Calculated properties

According to GGA-PBEsol, randomly placed Sc atoms on Al sites in ScAl (Pm-3m) (6.1 per 100 lattice sites, or 12% of the Al sites, begun with parallel moments) (remark: relaxed without spin) has a minimum Al–Al nearest-neighbor distance of 3.06 Å, a minimum interatomic distance r_min for Al-Sc pairs of 2.79 Å and a minimum Sc–Sc nearest-neighbor distance of 2.88 Å.